DFT results

Formula, System, Theory, Lowest Wiberg bond index (WBI) among the Cr–carboxyl O bonds, Highest WBI among the bonds from Cr to the ligand's carboxyl O atoms, WBO(Cr–OH), WBI_min(Cr–OH2), Maximum chromium–water bond order (Wiberg)
[Cr(C₃H₂O₄)(OH)(H₂O)₃] in aqueous solution, "octahedral, quartet, ligand bound by 2 carboxyl O; ligand, in any protonation state: malonate", ωB97M-V/SMD//B3LYP-D4 with no outer waters, 0.45, 0.46, 0.65, 0.23, 0.27